First-principles data

GeSiN2O (space group P21), (100) surface, 19.2 Å film / DFT-LDA (remark: doubtful: it includes the strain energy of another functional's geometry) / surface energy 1.9 J/m2
(0001)-oriented Fe2PtNi9 surface (space group P-3m1), thickness t = 12.4 Å / DFT (PBE) / surface energy 2.1 J/m2
ScAlN2 (space group P3m1), (11-20) surface, 6.7 Å film / DFT (PBE) (remark: doubtful: it includes the strain energy of another functional's geometry) / surface energy 1.5 J/m2
β-Ga2O3 (space group C2/m), (100) surface, 17.9 Å film / DFT (PBEsol) / surface energy 0.6 J/m2
(100)-oriented Pb4TeSSe2 surface (space group I4/mmm), thickness t = 12.3 Å / r²SCAN+rVV10 (remark: doubtful: it includes the strain energy of another functional's geometry) / surface energy 0.3 J/m2
(001)-oriented α-Cr surface, thickness t = 7.0 Å / r2SCAN meta-GGA (remark: doubtful: it includes the strain energy of another functional's geometry) / surface energy 4.0 J/m2; vs experiment: Cr (bcc, Im-3m): mean surface energy 2.2 J/m²
(11-20)-oriented MgHgTe2 surface (space group R3m), thickness t = 4.6 Å / DFT-LDA (remark: doubtful: it includes the strain energy of another functional's geometry) / surface energy 0.3 J/m2
InAlB2Sb4 (space group Cm), (010) surface, 6.1 Å film / r2SCAN meta-GGA (remark: doubtful: it includes the strain energy of another functional's geometry) / surface energy 0.3 J/m2